First-principles data

Na2H4TeO6 [C2/c, no. 15]; r²SCAN+rVV10; elastic constant (C44) 15.9 GPa; elastic constant (C55) 16.7 GPa; elastic constant (C66) 27.9 GPa; elastic constant (C15) 0.0 GPa; elastic constant (C25) -0.9 GPa; elastic constant (C35) -1.0 GPa
KSbP2Se6 [P21, no. 4]; r²SCAN+rVV10; electron density of states mass 4.9 m_e; effective density of conduction states at 300 K 2.7e+20 per cm³; distance to the next conduction band 0.00 eV; hole mass 2.4 m_e; hole density of states mass 2.9 m_e; effective density of valence states at 300 K 1.2e+20 per cm³
Y2VNi9 [P4/mmm, no. 123]; DFT-r2SCAN; field gradient Vzz (Y) -0.86 ×10²¹ V/m²; field gradient's asymmetry (Y) 0.00; field gradient Vzz (V) -1.30 ×10²¹ V/m²; field gradient's asymmetry (V) 0.00; quadrupole coupling size (V) 1.64 MHz; highest NQR line (V) 0.350 MHz
BaAlH5 [Pna21, no. 33]; DFT-r2SCAN; electrons per atom (filled shells, Ba 5p) 6.0; band centre from the valence band top (filled shells, Ba 5p) -12.35 eV; electrons per atom (filled shells, Al 3p) 2.1; band centre from the valence band top (filled shells, Al 3p) -3.40 eV; electrons per atom (filled shells, H 1s) 1.3; band centre from the valence band top (filled shells, H 1s) -2.74 eV
Y5Bi3 [P63/mcm, no. 193]; r²SCAN+rVV10; mean Bader basin volume (Y) 20.9 Å³; mean Bader basin volume (Bi) 41.9 Å³
Hf2MnGe2 [C2/m, no. 12]; DFT-r2SCAN; sizes of spin moments (with spin-orbit coupling, Mn) 3.00 μB
LiLaTl2 [Fm-3m, no. 225]; DFT-r2SCAN; interband ε2 (0.5 eV) 64; interband ε2 (0.75 eV) 51; interband ε2 (1 eV) 30; interband ε2 (1.25 eV) 23; interband ε2 (1.5 eV) 25; interband ε2 (2 eV) 15
CuAgAuZn [F-43m, no. 216]; DFT-r2SCAN; elastic constant (C11) 139 GPa; elastic constant (C12) 132 GPa; elastic constant (C44) 68.3 GPa
Fe2Ni [C2/m, no. 12]; DFT-r2SCAN; elastic constant (C44) 117 GPa; elastic constant (C55) 91.8 GPa; elastic constant (C66) 118 GPa; elastic constant (C15) -30.3 GPa; elastic constant (C25) 3.9 GPa; elastic constant (C35) 33.4 GPa
Sc2Sn5 [Pmmn, no. 59]; DFT-r2SCAN; mean Bader charge (Sc) 1.43 e; mean Bader charge (Sn) -0.57 e
Sr3ScTi2O9 [P-3m1, no. 164]; DFT-r2SCAN; mean Bader basin volume (Sr) 16.2 Å³; mean Bader basin volume (Sc) 7.8 Å³; mean Bader basin volume (Ti) 6.6 Å³; mean Bader basin volume (O) 13.2 Å³
BaSrAsBr [R3m, no. 160]; r²SCAN+rVV10; electrons per atom (filled shells, Br 4p) 5.8; band centre from the valence band top (filled shells, Br 4p) -4.30 eV